With vdW-DF3-opt2, we obtain for ThRh3 (Pm-3m) a ΔH<sub>f</sub> of -0.70 eV/atom. Experimentally, it has a formation enthalpy of -321.7 kJ/mol, or -0.8335 eV/atom (cubic, 298 K).